Calculated properties

When VO (space group P-6m2, hexagonal) is calculated with r2SCAN+U+rVV10, the magnetic moment is 0.00 μB per atom. We ran r2SCAN+rVV10 on half-Heusler HfRhBi and found that its magnetic moment is 0.00 μB per atom.